First-principles data

TiGeSiO₆ in P2, no. 3, [001] axis strained by -3.6%, remaining dimensions unchanged / r2SCAN (remark: doubtful) / m_e* 4.17 m0
NbTaK₂O₆ in P4mm, no. 99, under biaxial strain of +1% in the (001) plane / r2SCAN / strain energy 2.934 meV per atom / mean biaxial stress (tension positive) 4.031 GPa